Computed values

Formula	Space group	Case	Functional	Calculated bandgap energy [eV]	experiment
HgCdMg2Te4	I-4, #82	-1.5% biaxial strain in the (001) plane	TASK	2.29	-
GaCoRbF6	P-31m, #162	-	MGGAC	0.00	-
BaBiO3 (barium bismuth oxide)	Pm-3m, #221	-	PBEsol+SOC	0.00	-
Pb3Be2S3Se2	Imm2, #44	-	DFT (PBEsol)	0.00	-
Bi2CN2O2	P-3m1, #164	-	hybrid DFT (HSE06)	2.99	-
ordered NbTe0.25S1.75	P3m1, #156	+2.25% shear strain between [11-20] and [0001]	SCAN+rVV10	0.00	-
Al2InAs3	Imm2, #44	+2% uniaxial strain along [001]	HSE06@PBE	1.71	-
Ti2TaPb3O9	P-3m1, #164	on the lattice of Ba3TaTi2O9	DFT (PBEsol)	0.00	-
Pb5Se5Te	C2/m, #12	-	DFT (PBEsol)	0.00	-
Cd2Be4Se3Te3	P3m1	-	GW (G0W0@HSE06)	1.71	-
alpha-PbO2-type germanium oxide	Pbcn, #60	-3% biaxial strain in the (010) plane	r²SCANh	4.23	unstrained GeO2 (rutile, P42/mnm): band gap = 4.68 eV
Ag2SrBaO8	P1, #1	on the lattice of BaSrCu2O8	PBEsol+U	0.72	-
Au4ScCa3	P4/mmm, #123	-4.5% biaxial strain in the (001) plane, other dimensions held	vdW-DF-cx	0.00	-
In2SrBa2As4	C2/m, #12	+1.6% biaxial strain in the (001) plane	hybrid DFT (HSE06)	0.66	-
NaYO2 (sodium yttrium oxide)	P6_3/mmc, #194	at 10 GPa	DFT (PBEsol)	4.20	-
Pt2YB2	Fddd, #70	-	DFT (r2SCAN)	0.00	-
In4SbAs3Sn4S4	R3m, #160	-	DFT (r2SCAN)	0.00	-
GdCsTe2	P6_3/mmc, #194	-	PBEsol+SOC	0.36	-
Ga2Cr2SeS5	Cm, #8	spins alternating (001) planes	r²SCAN+rVV10	1.39	-
C6H8N2	P2_1/c, #14	-	HSE06+D3	4.10	-
MnNb2Te4	C2/m, #12	spins parallel	mBEEF	0.00	-
RbSbF4	C2, #5	on the lattice of CsSbF4	DFT (r2SCAN)	4.91	-
PtPd6	C2/m, #12	-	optB86b-vdW	0.00	-
Mo2WTe6	P-6m2, #187	-	DFT (r2SCAN)	0.96	-
Mg2KF5	Immm, #71	on the lattice of KCd2F5	hybrid DFT (HSE06)	7.39	-
chalcopyrite zinc tin diphosphide	I-42d, #122	+1% biaxial strain in the (001) plane	B3LYP	1.83	unstrained ZnSnP2 (chalcopyrite, I-42d): band gap = 1.66 eV (at Γ)
Np2Se5	P42/nmc	-	rVV10	0.00	-
CuYSi	P4/nmm, #129	at 1.5 GPa	AM05	0.00	-
Pb2S3	P2_1/c, #14	-	hybrid DFT (HSE06)	0.47	-
Al2Cd2Y	I4/mmm, #139	-	hybrid DFT (HSE06)	0.00	-
C10H18	P2_1/c, #14	at 0.5 GPa	DD-r²SCANH	9.57	-
CsCuZnSe2	Cmme	-	evGW0@r²SCAN	3.13	-